First-principles data

Calculations on an ordered monolayer of the carboxylic acid C9H18O2 (R-COOH → RCOO* + H*, R = octyl, H* on a surface anion) on bare GeO₂(110) in the rutile structure (2.8 molecules per nm², 1 per cell) with optB88-vdW on rev-vdW-DF2 geometries (remark: this kind of calculation missed its lab check; sensitive to the slab's thickness; such changes were mostly too negative) yield a change in work function on coating (the step in the vacuum level, with no band bending) of -2.60 eV.
Calculations on an ordered monolayer of the thiol C8H18S (R-SH → RS* + H*, R = octyl, H* on a surface anion) on bare (110) surface of RuO₂ (3.4 molecules per nm², 2 per cell) with r²SCAN+rVV10 on rev-vdW-DF2 geometries (remark: this kind of calculation missed its lab check; r2SCAN+rVV10's magnetism here may be an artefact; such changes were mostly too negative; without spin, though the layer may be magnetic) yield a change in work function on coating of -0.75 eV.
With rev-vdW-DF2, we obtain for an ordered monolayer of the silanetriol C6H8O3Si (O-H* + R-Si(OH)3 → O-Si(OH)2R* + H2O, R = phenyl) on 4H-SiC(0001), with one OH on each top Si atom (4.88 molecules per nm², 2 per cell) (remark: this kind of calculation missed its lab check; on the hexagonally stacked one of this polytype's two terraces; such changes were mostly too negative; the silanes aren't cross-linked; the uncoated slab has two close forms, which differ in work function) a change in work function on coating (the step in the vacuum level, with no band bending) of -0.13 eV.
Calculations on an ordered monolayer of the carboxylic acid C3H6O2 (R-COOH → RCOO* + ½ H2, R = ethyl) on bare Ir(111) (5.24 molecules per nm², 1 per cell) with optB88-vdW on rev-vdW-DF2 geometries (remark: this kind of calculation missed its lab check; such changes were mostly too negative; noisy by about 0.05 eV) yield a change in work function on coating of -2.23 eV.